When Fe3OF5 (Cmmm, #65) is calculated with r²SCAN+U, the principal EFG component Vzz at the O site is -4.41 ×10²¹ V/m², the ηQ(O) is 0.65, the O quadrupolar coupling magnitude is 2.73 MHz and the O NQR frequency ν_NQR (highest line) is 0.765 MHz. When PdGa2Br8 (C2/m, #12) is calculated with DFT-HSE06, the computed direct gap Eg^dir is 2.77 eV and the computed energy gap including spin-orbit interaction is 2.60 eV. We ran DFT-HSE06 on Na2Hg(HF2)F4 (Pnnm, #58) and found that its computed bandgap is 2.27 eV. We ran r²SCAN+rVV10 on Bi2AsSe (R-3m, #166) and found that its shear modulus μ is 13.6 GPa, its elastic modulus (E) is 38.2 GPa, its Poisson's ratio (μ) is 0.41, its mass density is 8.75 g/cm3, its B is 66.1 GPa and its universal elastic anisotropy (AU) is 92. We ran DFT-r2SCAN on Li2MgBr4 (Cmmm, #65) and found that its effective mass of holes in the a direction is 1.4 m₀, its hole effective mass along the b axis is 2.0 m₀ and its hole effective mass along [001] is 2.7 m₀. When LiPbAcTe3 (P2_1/m, #11) is calculated with r²SCAN+rVV10, the principal EFG component Vzz at the Li site is 0.029 ×10²¹ V/m², the ηQ(Li) is 0.65, the Li quadrupolar coupling magnitude is 0.028 MHz, the Li NQR frequency ν_NQR (highest line) is 0.015 MHz, the principal EFG component Vzz at the Pb site is -10.3 ×10²¹ V/m² and the ηQ(Pb) is 0.30. We ran r²SCAN+rVV10 on BiNiSe (P3m1) and found that its N(EF) including spin-orbit coupling is 0.44 per eV per atom. We ran DFT-r2SCAN on Sc3ZrIn (C2/m, #12) and found that its mean atoms-in-molecules (AIM) basin volume for Sc is 16.1 Å^3, its mean atoms-in-molecules (AIM) basin volume for Zr is 33.2 Å^3 and its mean atoms-in-molecules (AIM) basin volume for In is 35.9 Å^3.